Task: estimate the ωB97M-V/SMD//B3LYP-D4 with no outer waters result for the aqueous [Mn(HNO₃)(OH)(H₂O)₄]²⁺ ion (octahedral, quintet, ligand bound by 1 O, protonated at O; ligand, in any protonation state: nitrate).
Answer: WBI(Mn–O_ligand) 0.13, Mn–hydroxido Wiberg BO 0.67, lowest Mn–O(H2O) WBI 0.21 and maximum Mn–OH₂ Wiberg bond index 0.30